Calculated properties

Compound & Space group & Functional & r2SCAN refractive index & r²SCAN-calculated refractive index anisotropy Δn \\
\hline
Ho$_2$O$_2$Se & I4/mmm, tetragonal & r²SCAN, on the structure from r²SCAN, of the electrons alone, at long wavelengths & 2.362 & 0.244 \\